Simulation summary

[DFT-r2SCAN] Mn4Co4BiSb3 (P-43m), on the lattice of Mn4Rh4BiSb3 (remark: doubtful: the cells may be in different spin or electronic states, so their differences needn't come from the stated change): total magnetic moment per atom = 1.78 μ_B/atom
[r2SCAN+rVV10] Ga2Ti2La (I4/mmm, No. 139), fixed LaSc2Ga2 cell: total magnetic moment per atom = 0.49 μ_B/atom